Calculated properties

Within r²SCAN+rVV10, the (001) surface of SnMgCaS4 (Pmc21) (remark: may be polar) is found to have an E_surf of 0.79 J m-2.
The (110) surface of Zr2AlSi (Amm2) was studied in DFT-r2SCAN, where its workfunction equals 4.26 eV.
LiNd3CuHfS4O28Te4 (P1) was studied in r²SCAN+U, where its bulk modulus B_0 equals 41 GPa.
DyTlS2 (R-3m) was studied in DFT-HSE06, where its formation energy per atom equals -1.65 eV per atom.